Q: What does DFT-r2SCAN give for Al2B2N3As (Cm)?
A: The density of states within about 0.2 eV of the Fermi level is 0.111 states/eV per atom.

Task: estimate the DFT (LDA) result for Sn2ZnO3 (Pmmn).
Answer: hole mass (harmonic mean over directions) 0.581 m_e